{"compound": "antipolar o-ZrO2 (Pbca) with 3.12% Co cation substitution compensated by 1.56% vacancies on the O sublattice", "system": "fully relaxed Zr31CoO63 supercell, one special quasi-random structure", "method": "r²SCAN+rVV10", "effective coordination number of Co": 5.9, "mean bond length of Co [Å]": 2.140, "effective coordination number of Zr": 6.8, "mean bond length of Zr [Å]": 2.145, "effective coordination number of O": 3.4, "mean bond length of O [Å]": 2.144}